Calculated properties

Formula & Symmetry & Case & Functional & Result \\
\hline
HfCdZn & P4/nmm & on the lattice of HfAgZn & DFT-PBEsol & density of electronic states g(E) within roughly 0.2 eV on either side of the Fermi level 0.566 states/eV per atom; isotropically averaged Drude plasma energy 4.527 eV; ω_p (basal plane) 4.889 eV; Drude plasma frequency for light polarized along c 3.699 eV; orientation-averaged ρλ product 12.98 10⁻¹⁶ Ω m²; basal-plane resistivity scaling figure of merit (ρ_0λ) 11.01 10⁻¹⁶ Ω m² \\
α-Sn & Fd-3m & +6.75% shear strain between [110] and [001] & DFT-r2SCAN & density of electronic states g(E) within roughly 0.2 eV on either side of the Fermi level 0.058 states/eV per atom; elastic strain energy 15.31 meV per atom; shearing stress 2.052 GPa \\
AuMgBa2 & P3m1 & - & DFT-HSE06 & density of electronic states g(E) within roughly 0.2 eV on either side of the Fermi level 0.952 states/eV per atom \\
V4NbTi & F-43m & lattice parameters set to TiNbCr4 values & SCAN & density of electronic states g(E) within roughly 0.2 eV on either side of the Fermi level 1.565 states/eV per atom \\
CaMgAu2 & P4/mmm & - & r2SCAN+SOC & density of electronic states g(E) within roughly 0.2 eV on either side of the Fermi level 0.357 states/eV per atom; average Fermi velocity 8.720 10⁵ m/s \\
LaMg2Zn2 & C2/m & - & DFT (LDA) & density of electronic states g(E) within roughly 0.2 eV on either side of the Fermi level 0.621 states/eV per atom \\
Nb4AuGaC2 & P-6m2 & - & optB88-vdW & density of electronic states g(E) within roughly 0.2 eV on either side of the Fermi level 0.391 states/eV per atom \\
CaAu5 & P6/mmm & - & PBEsol+SOC & density of electronic states g(E) within roughly 0.2 eV on either side of the Fermi level 0.327 states/eV per atom \\
Ti4CuGaN2 & P-6m2 & - & DFT-HSE06 & density of electronic states g(E) within roughly 0.2 eV on either side of the Fermi level 0.398 states/eV per atom \\
Ga2PdV & P4/mmm & lattice parameters set to VNiGa2 values & DFT (LDA) & density of electronic states g(E) within roughly 0.2 eV on either side of the Fermi level 0.511 states/eV per atom; average Fermi velocity 3.904 10⁵ m/s \\
ordered Hf0.5Zr1.5Hg & P4mm & lattice parameters set to HfZr3Pt2 values & MS-B86bl & density of electronic states g(E) within roughly 0.2 eV on either side of the Fermi level 0.888 states/eV per atom \\
Cu4HfSc & P4/mmm & - & DFT-r2SCAN & density of electronic states g(E) within roughly 0.2 eV on either side of the Fermi level 0.384 states/eV per atom; isotropically averaged Drude plasma energy 3.635 eV; ω_p (basal plane) 4.219 eV; orientation-averaged ρλ product 17.96 10⁻¹⁶ Ω m²; basal-plane resistivity scaling figure of merit (ρ_0λ) 13.04 10⁻¹⁶ Ω m² \\
SnIn2AgAu2 & P-4m2 & (001)-plane biaxial strain: -2.25%, cell clamped out of plane & DFT (LDA) & density of electronic states g(E) within roughly 0.2 eV on either side of the Fermi level 0.334 states/eV per atom \\
PtPbO4 & Cmmm & lattice parameters set to SnPtO4 values & optB86b-vdW & density of electronic states g(E) within roughly 0.2 eV on either side of the Fermi level 0.128 states/eV per atom \\
VCsTe2 & C2/c & - & DFT (LDA) & density of electronic states g(E) within roughly 0.2 eV on either side of the Fermi level 0.835 states/eV per atom; spin polarisation of the electronic states near the Fermi level 92.41 %; maximum local spin moment 2.073 μB \\
Pd2Cu & I4/mmm & - & DFT (LDA) & density of electronic states g(E) within roughly 0.2 eV on either side of the Fermi level 1.225 states/eV per atom; average Fermi velocity 3.139 10⁵ m/s \\
Sn2La2Te & R-3m & - & DFT-PBEsol & density of electronic states g(E) within roughly 0.2 eV on either side of the Fermi level 0.432 states/eV per atom; isotropically averaged Drude plasma energy 3.508 eV; ω_p (basal plane) 4.056 eV; Drude plasma frequency for light polarized along c 2.005 eV; orientation-averaged ρλ product 24.25 10⁻¹⁶ Ω m²; basal-plane resistivity scaling figure of merit (ρ_0λ) 18.42 10⁻¹⁶ Ω m² \\
NiPdP & P-62m & lattice parameters set to PdNiAs values & r2SCAN+rVV10 & density of electronic states g(E) within roughly 0.2 eV on either side of the Fermi level 0.654 states/eV per atom \\
SnSc2 & P6_3/mmc & - & DFT-r2SCAN & density of electronic states g(E) within roughly 0.2 eV on either side of the Fermi level 1.424 states/eV per atom \\
ordered Hf1.5Zr0.5CS & P3m1 & - & DFT-HSE06 & density of electronic states g(E) within roughly 0.2 eV on either side of the Fermi level 0.163 states/eV per atom \\
W2TaHfSi2 & Fmm2 & - & DFT-HSE06 & density of electronic states g(E) within roughly 0.2 eV on either side of the Fermi level 0.558 states/eV per atom \\
MgBa & Fd-3m & - & r2SCAN-L & density of electronic states g(E) within roughly 0.2 eV on either side of the Fermi level 0.235 states/eV per atom \\
SnVTi2 & P4/mmm & - & optB86b-vdW & density of electronic states g(E) within roughly 0.2 eV on either side of the Fermi level 0.824 states/eV per atom; average Fermi velocity 2.915 10⁵ m/s \\
ZnHf2C & P6_3/mmc & - & DFT-HSE06 & density of electronic states g(E) within roughly 0.2 eV on either side of the Fermi level 0.379 states/eV per atom \\
TaZr2SiC4 & P3m1 & (11-20)-plane biaxial strain: +3%, cell clamped out of plane & rev-vdW-DF2 & density of electronic states g(E) within roughly 0.2 eV on either side of the Fermi level 0.416 states/eV per atom \\
TaRh2Al3 & P4/mmm & - & SCAN & density of electronic states g(E) within roughly 0.2 eV on either side of the Fermi level 0.326 states/eV per atom \\
Pt4LaCa & Immm & - & LDA (VWN) & density of electronic states g(E) within roughly 0.2 eV on either side of the Fermi level 0.819 states/eV per atom \\
NbTiSiC & P-6m2 & lattice parameters set to TiNbGaC values & MS2 & density of electronic states g(E) within roughly 0.2 eV on either side of the Fermi level 0.470 states/eV per atom \\
Sc3FeN & Pm-3m & - & SCAN & density of electronic states g(E) within roughly 0.2 eV on either side of the Fermi level 0.804 states/eV per atom; spin polarisation of the electronic states near the Fermi level -27.79 %; maximum local spin moment 2.638 μB \\
MoNbCN & R3m & lattice parameters set to NbZrCN values & r2SCAN+rVV10 & density of electronic states g(E) within roughly 0.2 eV on either side of the Fermi level 0.424 states/eV per atom; average Fermi velocity 4.804 10⁵ m/s \\
SnAg5 & R32 & - & DFT-r2SCAN & density of electronic states g(E) within roughly 0.2 eV on either side of the Fermi level 0.271 states/eV per atom \\
LaZrCo2Pb2 & P-3m1 & - & WC & density of electronic states g(E) within roughly 0.2 eV on either side of the Fermi level 0.632 states/eV per atom \\